DFT results

(11-20)-oriented InAlNSb surface (No. 156), 7.8 Å film
functional: SevenNet-l3i5 (machine-learned potential)
surface energy: 0.20 J m-2

(100)-oriented HfPtSi2 surface (No. 31), 8.2 Å film
functional: MACE-MPA-0 (machine-learned potential)
surface energy: 1.13 J m-2

(11-20)-oriented ZnSiN2 surface (No. 156), 7.6 Å film
functional: PBEsol
surface energy: 1.21 J m-2

(110)-oriented tetragonal rutile SnO2 surface, 13.5 Å film
functional: PBEsol
surface energy: 1.15 J m-2

(100)-oriented ordered Na0.5Li0.5GaTe2 surface (No. 82), 16.9 Å film
functional: SevenNet-l3i5 (machine-learned potential)
surface energy: 0.29 J m-2

(11-20)-oriented In3As2Sb surface (No. 156), 8.8 Å film
functional: MACE-MPA-0 (machine-learned potential)
surface energy: 0.40 J m-2

(110)-oriented NiCuAl2 surface (No. 123), 6.2 Å film
functional: optB86b-vdW
remark: doubtful: it includes the strain energy of another functional's geometry
surface energy: 1.55 J m-2

PtNiAlAs (Pmn21), (100) surface, 7.4 Å film
functional: PET-OMat-S (machine-learned potential)
surface energy: 1.12 J m-2

(100)-oriented LaPd2Ge2 surface (No. 139), 4.3 Å film
functional: PBEsol
surface energy: 1.29 J m-2

(110)-oriented ordered PbS0.5Se0.5 surface (No. 123), 12.2 Å film
functional: WC
remark: doubtful: it includes the strain energy of another functional's geometry
surface energy: 0.21 J m-2

(100)-oriented t-ZrO2 surface, 9.0 Å film
functional: rSCAN
remark: doubtful: it includes the strain energy of another functional's geometry
surface energy: 1.62 J m-2
lab value: ZrO2 (tetragonal, P42/nmc): mean surface energy 0.9 J/m² (powder, nanostructure, surface enthalpy, nanocrystalline, area from XRD crystallite size, oxide melt solution calorimetry)

(001)-oriented alpha-MgH2 surface (No. 136), 9.0 Å film
functional: PBEsol
surface energy: 0.77 J m-2

Cu2HfP2 (P-3m1), (0001) surface, 18.2 Å film
functional: LDA
remark: doubtful: it includes the strain energy of another functional's geometry
surface energy: 0.83 J m-2

(110)-oriented fluorite-type ScH2 surface, 10.0 Å film
functional: PET-OMAD-S (machine-learned potential)
surface energy: 1.33 J m-2

Sc2AlN3 (Immm), (001) surface, 9.2 Å film
functional: LDA
remark: doubtful: it includes the strain energy of another functional's geometry
surface energy: 2.94 J m-2

Al5P3As2 (Imm2), (100) surface, 5.9 Å film
functional: r2SCAN
remark: doubtful: it includes the strain energy of another functional's geometry
surface energy: 1.02 J m-2

(010)-oriented Ge2SiN4 surface (No. 11), 4.6 Å film
functional: PBEsol
remark: doubtful: it includes the strain energy of another functional's geometry
surface energy: 2.43 J m-2

galena (PbS) (No. 225), (110) surface plane, 8.5 Å film
functional: SCAN
remark: doubtful: it includes the strain energy of another functional's geometry
surface energy: 0.33 J m-2

(11-20)-oriented N-phase NaNbO3 surface, 5.4 Å film
functional: PBE
remark: doubtful: it includes the strain energy of another functional's geometry
surface energy: 0.78 J m-2

AlFe (Pm-3m), (110) surface, 10.1 Å film
functional: MEAM (force field)
surface energy: 1.67 J m-2

(001)-oriented KI surface (No. 225), 18.0 Å film
functional: LAK
remark: doubtful: it includes the strain energy of another functional's geometry
surface energy: 0.14 J m-2
lab value: surface energy 0.139 J/m² ((001) face, extrapolated to 0 K, cleavage or contact angle)

(110)-oriented CSi2 surface (No. 74), 7.6 Å film
functional: non-SCC DFTB (tight binding)
surface energy: 0.74 J m-2

(11-20)-oriented YCuTe2 surface (No. 156), 8.6 Å film
functional: LDA
remark: doubtful: it includes the strain energy of another functional's geometry
surface energy: 0.70 J m-2

(11-20)-oriented AlNbN2 surface (No. 166), 8.6 Å film
functional: LDA
surface energy: 3.09 J m-2